Relaxed structures from a DFT study of C on Ge's site next to Ga on Ge's site in Ge (Fd-3m); at the measured lattice

They can include metastable forms, forms that only their symmetry keeps from distorting, and reference structures, such as a clean host or a free molecule. Many lattices were held, and may come from another functional. Learned potentials proposed many of the starting structures, and made any amorphous part.

A supercell with the defect (1 C, 1 Ga and 62 Ge atoms, charge -1), relaxed in r2SCAN:
64
Lattice="-11.3141 0.0001 0 -0.0001 11.3155 0 0 0 -11.3156" pbc="T T T"
Ge -10.647 0.685 -10.647
Ge -4.941 0.738 -10.618
Ge -7.779 3.535 -10.609
Ge -2.144 3.496 -10.647
Ge -10.608 6.365 -10.609
Ge -4.939 6.401 -10.649
Ge -7.743 9.206 -10.649
Ge -2.091 9.204 -10.618
Ge -6.367 2.114 -9.189
Ge -0.71 2.119 -9.209
Ge -9.196 4.947 -9.196
Ge -3.531 4.951 -9.198
Ge -6.361 7.783 -9.207
Ge -0.716 7.777 -9.189
Ge -9.192 10.613 -9.198
Ge -3.533 10.612 -9.209
Ge -7.753 0.704 -7.751
Ge -2.122 0.707 -7.778
Ge -10.61 3.533 -7.779
Ge -7.781 6.363 -7.784
Ge -2.125 6.391 -7.751
Ge -4.952 9.193 -7.787
Ge -4.951 3.502 -7.749
Ge -10.641 9.193 -7.749
Ge -9.191 2.11 -6.362
Ge -6.367 4.943 -6.362
Ge -0.719 4.952 -6.362
Ge -9.2 7.777 -6.362
Ge -3.532 2.063 -6.3
Ge -3.547 7.834 -6.313
Ge -6.31 10.598 -6.313
Ge -0.766 10.613 -6.3
Ge -4.954 6.361 -4.952
Ge -7.783 9.19 -4.952
Ge -10.623 0.729 -4.94
Ge -7.748 3.496 -4.945
Ge -2.101 3.52 -4.94
Ge -10.648 6.396 -4.945
Ge -4.768 0.491 -4.766
Ge -2.338 9.376 -4.766
C -3.558 10.586 -3.589
Ge -0.792 2.037 -3.499
Ge -6.295 2.053 -3.521
Ge -9.2 4.944 -3.534
Ge -3.54 4.937 -3.538
Ge -6.306 7.838 -3.545
Ge -0.776 7.85 -3.521
Ge -9.207 10.605 -3.538
Ga -2.354 0.476 -2.341
Ge -4.753 9.391 -2.345
Ge -7.786 0.705 -2.122
Ge -10.647 3.496 -2.135
Ge -4.953 3.528 -2.096
Ge -7.755 6.389 -2.136
Ge -2.124 6.358 -2.122
Ge -10.616 9.191 -2.096
Ge -3.516 2.043 -0.799
Ge -3.513 7.86 -0.779
Ge -6.284 10.632 -0.779
Ge -0.787 10.628 -0.799
Ge -9.203 2.119 -0.706
Ge -0.71 4.94 -0.706
Ge -6.366 4.962 -0.715
Ge -9.182 7.778 -0.715

A supercell with the defect (1 C, 1 Ga and 62 Ge atoms, charge -1), relaxed in HSE06:
64
Lattice="-11.3141 0.0001 0 -0.0001 11.3155 0 0 0 -11.3156" pbc="T T T"
Ge -10.647 0.686 -10.647
Ge -4.941 0.737 -10.617
Ge -7.779 3.535 -10.608
Ge -2.144 3.497 -10.647
Ge -10.608 6.365 -10.608
Ge -4.939 6.401 -10.649
Ge -7.743 9.205 -10.649
Ge -2.092 9.203 -10.617
Ge -6.366 2.114 -9.189
Ge -0.709 2.12 -9.208
Ge -9.196 4.948 -9.196
Ge -3.531 4.952 -9.198
Ge -6.361 7.783 -9.207
Ge -0.715 7.778 -9.189
Ge -9.192 10.613 -9.198
Ge -3.532 10.612 -9.209
Ge -7.753 0.703 -7.751
Ge -2.122 0.707 -7.777
Ge -10.61 3.533 -7.778
Ge -7.781 6.363 -7.784
Ge -2.126 6.391 -7.751
Ge -4.951 9.193 -7.787
Ge -4.95 3.501 -7.747
Ge -10.643 9.194 -7.747
Ge -9.19 2.111 -6.363
Ge -6.366 4.943 -6.363
Ge -0.719 4.954 -6.363
Ge -9.2 7.778 -6.363
Ge -3.532 2.061 -6.297
Ge -3.546 7.836 -6.313
Ge -6.308 10.598 -6.313
Ge -0.769 10.613 -6.297
Ge -4.954 6.361 -4.952
Ge -7.783 9.19 -4.952
Ge -10.623 0.729 -4.94
Ge -7.747 3.495 -4.944
Ge -2.1 3.521 -4.94
Ge -10.649 6.397 -4.944
Ge -4.765 0.484 -4.762
Ge -2.344 9.379 -4.762
C -3.564 10.58 -3.592
Ge -0.79 2.039 -3.5
Ge -6.291 2.051 -3.522
Ge -9.199 4.945 -3.535
Ge -3.539 4.937 -3.539
Ge -6.305 7.839 -3.545
Ge -0.778 7.853 -3.522
Ge -9.206 10.605 -3.539
Ga -2.362 0.468 -2.349
Ge -4.751 9.394 -2.35
Ge -7.786 0.705 -2.121
Ge -10.647 3.497 -2.135
Ge -4.953 3.528 -2.096
Ge -7.755 6.389 -2.136
Ge -2.124 6.358 -2.121
Ge -10.616 9.191 -2.096
Ge -3.516 2.044 -0.799
Ge -3.514 7.862 -0.781
Ge -6.282 10.631 -0.781
Ge -0.786 10.628 -0.799
Ge -9.202 2.12 -0.707
Ge -0.709 4.941 -0.707
Ge -6.367 4.962 -0.715
Ge -9.182 7.778 -0.715

A supercell with the defect (1 C, 1 Ga and 62 Ge atoms, charge -1), relaxed in PBEsol:
64
Lattice="-11.3141 0.0001 0 -0.0001 11.3155 0 0 0 -11.3156" pbc="T T T"
Ge -4.937 6.403 -10.652
Ge -7.741 9.207 -10.652
Ge -10.651 0.686 -10.649
Ge -4.938 0.74 -10.618
Ge -7.777 3.536 -10.608
Ge -2.143 3.493 -10.649
Ge -10.608 6.367 -10.608
Ge -2.089 9.206 -10.618
Ge -6.366 2.114 -9.187
Ge -0.709 2.12 -9.207
Ge -9.196 4.948 -9.196
Ge -3.531 4.951 -9.201
Ge -6.361 7.783 -9.208
Ge -0.715 7.778 -9.188
Ge -9.193 10.614 -9.201
Ge -3.532 10.613 -9.211
Ge -7.753 0.703 -7.751
Ge -2.123 0.706 -7.776
Ge -10.61 3.534 -7.777
Ge -7.781 6.363 -7.785
Ge -2.126 6.391 -7.751
Ge -4.951 9.193 -7.789
Ge -4.951 3.502 -7.746
Ge -10.642 9.193 -7.746
Ge -9.192 2.109 -6.361
Ge -6.368 4.944 -6.361
Ge -0.721 4.952 -6.361
Ge -9.199 7.776 -6.361
Ge -3.534 2.061 -6.296
Ge -3.546 7.837 -6.312
Ge -6.308 10.599 -6.312
Ge -0.768 10.61 -6.296
Ge -4.954 6.361 -4.951
Ge -7.783 9.19 -4.951
Ge -10.627 0.73 -4.936
Ge -7.747 3.492 -4.944
Ge -2.099 3.517 -4.936
Ge -10.651 6.397 -4.944
Ge -4.765 0.484 -4.761
Ge -2.345 9.379 -4.761
C -3.558 10.587 -3.596
Ge -6.29 2.049 -3.52
Ge -0.798 2.032 -3.485
Ge -9.202 4.942 -3.536
Ge -3.54 4.935 -3.539
Ge -6.301 7.844 -3.544
Ge -0.78 7.854 -3.52
Ge -9.209 10.604 -3.539
Ga -2.369 0.46 -2.352
Ge -4.744 9.4 -2.353
Ge -7.788 0.703 -2.122
Ge -10.649 3.495 -2.131
Ge -4.952 3.526 -2.094
Ge -7.756 6.388 -2.14
Ge -2.126 6.356 -2.122
Ge -10.618 9.192 -2.094
Ge -3.509 2.037 -0.807
Ge -3.51 7.867 -0.784
Ge -6.278 10.634 -0.784
Ge -0.792 10.635 -0.807
Ge -9.201 2.12 -0.705
Ge -0.71 4.943 -0.705
Ge -6.367 4.963 -0.716
Ge -9.18 7.777 -0.716

A supercell with the defect (1 C, 1 Ga and 62 Ge atoms, charge -1), relaxed in RPBE:
64
Lattice="-11.3141 0.0001 0 -0.0001 11.3155 0 0 0 -11.3156" pbc="T T T"
Ge -4.936 6.404 -10.652
Ge -7.74 9.209 -10.652
Ge -10.649 0.685 -10.648
Ge -4.938 0.741 -10.618
Ge -7.777 3.537 -10.607
Ge -2.144 3.494 -10.648
Ge -10.607 6.367 -10.607
Ge -2.088 9.206 -10.618
Ge -6.366 2.114 -9.187
Ge -0.709 2.12 -9.206
Ge -9.196 4.948 -9.195
Ge -3.533 4.951 -9.201
Ge -6.361 7.783 -9.208
Ge -0.715 7.778 -9.187
Ge -9.193 10.612 -9.201
Ge -3.532 10.613 -9.211
Ge -7.754 0.702 -7.752
Ge -2.123 0.707 -7.776
Ge -10.609 3.534 -7.776
Ge -7.78 6.364 -7.785
Ge -2.127 6.389 -7.752
Ge -4.951 9.193 -7.789
Ge -4.949 3.502 -7.746
Ge -10.642 9.195 -7.746
Ge -9.192 2.109 -6.361
Ge -6.368 4.944 -6.361
Ge -0.72 4.952 -6.361
Ge -9.2 7.776 -6.361
Ge -3.536 2.061 -6.295
Ge -3.544 7.835 -6.314
Ge -6.309 10.601 -6.314
Ge -0.769 10.609 -6.295
Ge -4.954 6.362 -4.952
Ge -7.782 9.19 -4.952
Ge -10.627 0.731 -4.936
Ge -7.746 3.492 -4.943
Ge -2.098 3.517 -4.936
Ge -10.652 6.398 -4.943
Ge -4.768 0.486 -4.765
Ge -2.343 9.376 -4.765
C -3.563 10.582 -3.597
Ge -6.29 2.05 -3.523
Ge -0.797 2.033 -3.483
Ge -9.202 4.942 -3.537
Ge -3.54 4.935 -3.539
Ge -6.303 7.841 -3.541
Ge -0.779 7.854 -3.523
Ge -9.209 10.604 -3.539
Ga -2.368 0.461 -2.352
Ge -4.749 9.395 -2.35
Ge -7.787 0.704 -2.122
Ge -10.647 3.496 -2.132
Ge -4.952 3.527 -2.094
Ge -7.756 6.387 -2.141
Ge -2.125 6.357 -2.122
Ge -10.617 9.192 -2.094
Ge -3.506 2.039 -0.805
Ge -3.513 7.866 -0.783
Ge -6.278 10.631 -0.783
Ge -0.791 10.638 -0.805
Ge -9.2 2.12 -0.704
Ge -0.709 4.943 -0.704
Ge -6.367 4.964 -0.715
Ge -9.18 7.777 -0.715
